First-principles data

[PBE+D3(BJ)] InVTe3 in P3m1, -2% biaxial strain in the (0001) plane: calculated energy band gap = 0.00 eV
[rev-vdW-DF2] ordered Zr0.5Ti0.5GeSi in F222: density of states within about 0.2 eV of the Fermi energy = 0.359 states/eV per atom
[PBEsol] MnFeCo3Ni3 in R-3m: heat of formation = -0.01 eV atom⁻¹
[PET-OMAD-S (machine-learned potential)] Sr2ZrTiO6 in P4/mcc, +3% biaxial strain in the (001) plane, other dimensions held: ΔE vs. the undeformed cell = 23.62 meV/atom, half-trace of the in-plane stress tensor (compression negative) = 9.277 GPa